In2Ga2P3As [Pmm2] by DFT-PBEsol → CBM effective mass 0.05 m₀
hcp Ag, +3% biaxial strain in the (0001) plane by DFT-r2SCAN (remark: without LO-TO splitting) → highest-frequency Γ mode without LO–TO splitting 167 cm^-1
Co2 Fe2 Ni1 Pd3 [P2/m, no. 10], +1.6% biaxial strain in the (001) plane by EAM (force field) → ΔE vs. the undeformed cell 5.823 meV per atom, half-trace of the in-plane stress tensor (compression negative) 4.407 GPa
ordered W0.25Mo0.75Te2 [Pmm2, no. 25], -1.6% biaxial strain in the (010) plane by HSE06@PBE → theoretical minimum direct band gap 1.190 eV
Cu1 In1 O4 Sn1 [Pmc21, no. 26], at 7.5 GPa by DFT-r2SCAN → DOS near EF (about ±0.4 eV) 0.170 states/eV per atom
ordered Sc0.25Ga0.25Al0.5N [P-42m, no. 111] by B3LYP → theoretical minimum direct band gap 5.226 eV
Al1 Mg1 Rh2 [Fm-3m, no. 225] by DFT-PBE → DOS near EF (about ±0.2 eV) 0.292 states/eV per atom, average electron speed at the Fermi level 7.983 10⁵ m/s
ordered NbAs0.5P0.5 [Cm, no. 8], -3% uniaxial strain along [100] by DFT-r2SCAN → unit-cell edge length a 11.73 Å, cell parameter along the b axis 3.412 Å, cell length c 10.29 Å, crystal density 7.344 g/cm^3, mean distance to the closest neighbouring atom 2.544 Å, shortest bond length from Nb to its first coordination sphere 2.493 Å